(100) face of VN with no adsorbed species, recoil ejection of V from the surface, V sitting 0.33 Å below the top atom, 5-fold coordinated to substrate N, one run after a 8.125 eV kick straight out along the normal, lateral cell area 0.67 nm², 0 K by r2SCAN molecular dynamics => change in potential energy ΔU at t = 110.62 fs 7.08 eV, change in potential energy ΔU at t = 141.49 fs 7.23 eV
hydroxylated monoclinic HfO2(-111), with 2.3 terminal OH and 2.3 bridging OH per nm², then modified (OH replaced by F: 3.1 per nm²), recoil ejection of HfF2 from the surface, kick along the outward normal to the group HfF2 as a whole with ligands that it shared with its neighbours, which has 5 Hf-O and 1 F-Hf bonds to the surface and whose Hf lies 1.85 Å below the highest atom, 1.31 nm² cell at 0 K, one trajectory after a recoil of 17.37 eV by r2SCAN molecular dynamics (remark: may be off, as the trajectory didn't conserve energy well) => change in potential energy ΔU at t = 13.3 fs 1.59 eV, change in potential energy ΔU at t = 28.3 fs 3.68 eV, change in potential energy ΔU at t = 43.3 fs 5.48 eV, change in potential energy ΔU at t = 61.3 fs 8.11 eV, change in potential energy ΔU at t = 85.3 fs 9.97 eV, change in potential energy ΔU at t = 116.8 fs 11.22 eV
TMS-capped α-cristobalite SiO$_{2}$(101) with 2.4 nm⁻² OSi(CH3)3 and 2.4 nm⁻² OH, one impact of a neutral 50 eV Ar atom, incident along the normal, on a line that passes 1.79 Å from H 0.4 Å above the top and 1.19 Å from H 0.1 Å below the top, slab at 0 K, depths below the host's highest atom, negative above it by r2SCAN molecular dynamics (remark: one trajectory, not a mean) => change in potential energy ΔU at t = 26.5 fs 2.86 eV, change in potential energy ΔU at t = 30.9 fs 3.25 eV, change in potential energy ΔU at t = 43.6 fs 24.61 eV, change in potential energy ΔU at t = 50.5 fs 19.53 eV, change in potential energy ΔU at t = 138.5 fs 27.64 eV, change in potential energy ΔU at t = 260.4 fs 20.55 eV
bare TiN(100), one impact of a neutral 25 eV H atom, incident along the normal, aimed at a point 0.1 Å from the highest Ti atom, on a line that passes 0.10 Å from Ti 0.2 Å below the top and 0.10 Å from N 2.2 Å below the top, slab at 0 K, depths below the host's highest atom, negative above it by r2SCAN molecular dynamics (remark: the pseudopotentials make the closest collision's repulsion too high; one trajectory, not a mean; leaves out the loss to the electrons, which may be larger) => change in potential energy ΔU at t = 5.5 fs -1.42 eV, change in potential energy ΔU at t = 6.4 fs -0.82 eV, change in potential energy ΔU at t = 48.1 fs 0.57 eV
rearranged form of amorphous Al2O3 with F, one impact of a neutral 15 eV Ar atom, incident along the normal, aimed at a point 0.1 Å from the highest atom, which is F, on a line that passes 0.07 Å from F 1.3 Å above the top and 0.98 Å from Al at the top, slab at 0 K, depths below the host's highest atom, negative above it by r2SCAN molecular dynamics (remark: the total energy wasn't well conserved; one trajectory, not a mean; a learned potential made the glass) => change in potential energy ΔU at t = 397.9 fs 5.22 eV, change in potential energy ΔU at t = 439.9 fs 4.95 eV
initially bare Al(110), then modified (added Cl: 13.3 per nm²), recoil ejection of AlCl from the surface, kick along the outward normal to the group fragment of 1 Al and 1 Cl as a whole with ligands that it shared with its neighbours, which has 6 Al-Al and 1 Cl-Al bonds to the surface and whose Al lies 5.69 Å below the highest atom, 0.90 nm² cell at 0 K, one trajectory after a recoil of 6.039 eV by r2SCAN molecular dynamics (remark: may be off, as the trajectory didn't conserve energy well) => change in potential energy ΔU at t = 643.1 fs 3.90 eV, change in potential energy ΔU at t = 767.77 fs 4.15 eV, change in potential energy ΔU at t = 892.43 fs 3.64 eV, change in potential energy ΔU at t = 1013.2 fs 4.28 eV, change in potential energy ΔU at t = 1017.1 fs 4.21 eV, change in potential energy ΔU at t = 1032.68 fs 3.80 eV
freestanding 1L h-BN, one impact of a neutral 35 eV Ar atom, polar angle 0°, impact parameter 0.71 Å relative to the outermost B and 0.73 Å relative to the outermost N, 0 K, depth referenced to the highest host atom (negative above) by r2SCAN molecular dynamics (remark: one trajectory, not a mean) => change in potential energy ΔU at t = 64.5 fs 18.99 eV, change in potential energy ΔU at t = 105 fs 18.33 eV, change in potential energy ΔU at t = 141.1 fs 14.41 eV, change in potential energy ΔU at t = 176 fs 17.13 eV, change in potential energy ΔU at t = 208 fs 17.59 eV, change in potential energy ΔU at t = 249.4 fs 13.87 eV
Cu(100), with half a layer of Cl in fourfold hollows (c(2×2)), recoil ejection of CuCl from the surface, whole CuCl group kicked away from the surface along its normal, ligands shared with neighbours included, 8 Cu-Cu, 1 Cu-Cl and 3 Cl-Cu surface bonds, Cu 1.66 Å below the topmost atom, 1.01 nm² slab cell at 0 K, single trajectory, 6.222 eV recoil by r2SCAN molecular dynamics => change in potential energy ΔU at t = 134.57 fs 3.12 eV, change in potential energy ΔU at t = 162.53 fs 3.47 eV, change in potential energy ΔU at t = 194.78 fs 3.83 eV, change in potential energy ΔU at t = 236.71 fs 4.44 eV, change in potential energy ΔU at t = 294.49 fs 4.62 eV